DFT results

Mg2Zn3Se4Te in R3m, uniaxial strain ε = -3.6% along [1-100] by DFT (r2SCAN) → energy relative to the unstrained cell 6.543 meV/atom, uniaxial stress, positive in tension -2.230 GPa
YInGa2N4 in I-4, (001) in-plane biaxial strain of -2.4% by DFT (r2SCAN) → energy relative to the unstrained cell 6.860 meV/atom, mean in-plane stress, positive in tension -3.450 GPa
half-Heusler VFeSb, uniaxial strain ε = +0.5% along [001] by WC → energy relative to the unstrained cell 0.257 meV/atom, uniaxial stress, positive in tension 1.154 GPa
NaLiBe2Sb2 in P-3m1, uniaxial strain ε = +2.4% along [11-20] by DFT (PBEsol) → energy relative to the unstrained cell 3.476 meV/atom, uniaxial stress, positive in tension 2.341 GPa
Ga2MoWO8F2 in P-4m2, uniaxial strain ε = -0.8% along [100] by PET-OMat-S+D3(BJ) (machine-learned potential) → energy relative to the unstrained cell 0.470 meV/atom, uniaxial stress, positive in tension -1.374 GPa
Al3P2As in Imm2, +1.5% biaxial strain in (100), no Poisson relaxation by DFT (r2SCAN) → energy relative to the unstrained cell 6.057 meV/atom, mean in-plane stress, positive in tension 2.967 GPa
Ba2BiNbO6 in R-3, (0001) in-plane biaxial strain of +2% by PET-OMat-S (machine-learned potential) → energy relative to the unstrained cell 8.534 meV/atom, mean in-plane stress, positive in tension 4.149 GPa
In3GaPSb3 in Pm, +3% shear deformation between [001] and [010] by CAM-B3LYP → energy relative to the unstrained cell 3.566 meV/atom, shear stress 1.229 GPa
Al4P3As in R3m, -1.5% biaxial strain in the (0001) plane, other dimensions held by DFT (PBEsol) → energy relative to the unstrained cell 6.378 meV/atom, mean in-plane stress, positive in tension -3.260 GPa
Hg2GeSiAs4 in I-4, uniaxial strain ε = +1% along [001] by SOGGA → energy relative to the unstrained cell 0.352 meV/atom, uniaxial stress, positive in tension 0.492 GPa
cubic calcium difluoride, +3.38% shear deformation between [110] and [001] by DFT-LDA → energy relative to the unstrained cell 1.768 meV/atom, shear stress 1.305 GPa
wolframite-type magnesium wolframate, (001) in-plane biaxial strain of +1.6% by DFT (r2SCAN) → energy relative to the unstrained cell 4.405 meV/atom, mean in-plane stress, positive in tension 3.904 GPa
HfSnPt2Se8 in P2/m, -1.2% uniaxial strain along [100] by DFT-LDA → energy relative to the unstrained cell 0.839 meV/atom, uniaxial stress, positive in tension -1.002 GPa
KAuSe2 in P4/mbm, -3% biaxial strain in (100), no Poisson relaxation by DFT-LDA → energy relative to the unstrained cell 13.75 meV/atom, mean in-plane stress, positive in tension -3.007 GPa
GeSi5 in I-4m2, uniaxial strain ε = -0.8% along [001] by DFT (r2SCAN) → energy relative to the unstrained cell 0.548 meV/atom, uniaxial stress, positive in tension -1.039 GPa
CdZn2S2Se in C222, (001) in-plane biaxial strain of +1.5% by Stillinger-Weber (force field) (remark: doubtful: it relaxed to a cell whose proportions differ from the given one's by over 8%) → energy relative to the unstrained cell 3.555 meV/atom, mean in-plane stress, positive in tension 1.718 GPa